Calculated properties

Task: estimate the HSE06 result for MgLa2HfO6 [R-3, #148].
Answer: lattice constant a 5.728 Å, lattice constant c 13.78 Å, density 7.338 g/cm³ and mean distance to the nearest neighbour 2.128 Å

Q: What does r2SCAN give for HgZn3S4 [P3m1]?
A: The lattice constant a is 3.879 Å, the lattice constant c is 12.92 Å, the density is 5.180 g/cm³ and the mean distance to the nearest neighbour is 2.355 Å.

Q: What does r2SCAN give for TaTe [P-6m2, #187]?
A: The lattice constant a is 3.663 Å, the lattice constant c is 3.683 Å, the density is 11.97 g/cm³, the mean distance to the nearest neighbour is 2.804 Å and the mean distance from Ta to its 6 nearest neighbours is 2.804 Å.

Q: What does HSE06 give for Na2SrSnCl6 [R3, #146]?
A: The lattice constant a is 7.228 Å, the lattice constant c is 19.13 Å, the density is 2.676 g/cm³ and the mean distance to the nearest neighbour is 2.800 Å.

Task: estimate the r2SCAN result for Y2TeSeF2 [C2/m, #12] (under biaxial strain of -0.5% in the (010) plane).
Answer: lattice constant a 18.86 Å, lattice constant b 4.115 Å, lattice constant c 7.071 Å, density 5.159 g/cm³, mean distance to the nearest neighbour 2.630 Å and shortest distance from Y to its first shell of neighbours 2.361 Å

Task: estimate the r2SCAN result for RbLuO2 [P63/mmc, #194].
Answer: lattice constant a 3.399 Å, lattice constant c 12.96 Å, density 7.492 g/cm³ and mean distance to the nearest neighbour 2.418 Å
In the lab, RbLuO2 (R-3m) shows a density of 7.6 g/cm³.

Q: What does r2SCAN give for In5B2AsSb6 [R3m, #160]?
A: The lattice constant a is 4.332 Å, the lattice constant c is 75.65 Å, the density is 5.676 g/cm³ and the mean distance to the nearest neighbour is 2.569 Å.

Task: estimate the r²SCAN+D3(BJ) result for W3MoS4O4 [Pm, #6] (uniaxial strain ∥ [100]: -3%).
Answer: lattice constant a 4.942 Å, lattice constant b 3.013 Å, lattice constant c 11.63 Å, density 8.050 g/cm³, mean distance to the nearest neighbour 2.124 Å and shortest distance from W to its first shell of neighbours 1.972 Å

Q: What does HSE06+D3 give for H6O2ICl [R3m, #160]?
A: The lattice constant a is 4.955 Å, the density is 2.301 g/cm³, the mean distance to the nearest neighbour is 1.232 Å, the shortest distance from I to its first shell of neighbours is 2.265 Å and the longest distance from I to its first shell of neighbours is 2.265 Å.

Q: What does r²SCAN+D3(BJ) give for NbS2IBr [P-1, #2]?
A: The lattice constant a is 6.613 Å, the lattice constant b is 6.802 Å, the lattice constant c is 7.668 Å, the density is 4.543 g/cm³ and the mean distance to the nearest neighbour is 2.439 Å.

Task: estimate the HSE06 result for CsNa2Bi [Pmmn, #59] (uniaxial strain ∥ [010]: -1.5%).
Answer: lattice constant a 5.515 Å, lattice constant b 7.539 Å, lattice constant c 7.954 Å, density 3.895 g/cm³, mean distance to the nearest neighbour 3.445 Å and shortest distance from Na to its first shell of neighbours 3.229 Å

Task: estimate the r2SCAN result for YSc2InN4 [I-4m2, #119].
Answer: lattice constant a 4.662 Å, lattice constant c 9.294 Å, density 5.749 g/cm³, mean distance to the nearest neighbour 2.258 Å, shortest distance from Y to its first shell of neighbours 2.333 Å and longest distance from Y to its first shell of neighbours 2.403 Å

Task: estimate the PBEsol result for Sn2GeSi5 [Pm].
Answer: lattice constant a 7.019 Å, lattice constant b 4.058 Å, lattice constant c 7.051 Å, density 3.953 g/cm³, mean distance to the nearest neighbour 2.412 Å and β of the conventional cell 109.6 °

Q: What does PBEsol give for GaAl2N3 [Imm2, #44]?
A: The lattice constant a is 3.127 Å, the lattice constant b is 9.376 Å, the lattice constant c is 4.415 Å, the density is 4.252 g/cm³ and the mean distance to the nearest neighbour is 1.901 Å.

Task: estimate the r2SCAN result for GaAl3N4 [Cm, #8].
Answer: lattice constant a 11.44 Å, lattice constant b 3.125 Å, lattice constant c 5.410 Å, density 4.029 g/cm³, mean distance to the nearest neighbour 1.894 Å and β of the conventional cell 118.2 °

Task: estimate the HSE06 result for Ba2LaRuO6 [R-3, #148] (under biaxial strain of +1.5% in the (0001) plane) (remark: not the ground state).
Answer: lattice constant a 6.152 Å, lattice constant c 14.41 Å, density 6.439 g/cm³, mean distance to the nearest neighbour 2.167 Å, shortest distance from Ba to its first shell of neighbours 2.806 Å and longest distance from Ba to its first shell of neighbours 3.115 Å